Task: estimate the r²SCAN+rVV10 result for Ti2MnSe6 (space group C2/m).
Answer: E_form -1.09 eV atom⁻¹